Computed values

Ir2NiRh in #129 / r²SCAN / enthalpy of formation 0.0 eV atom⁻¹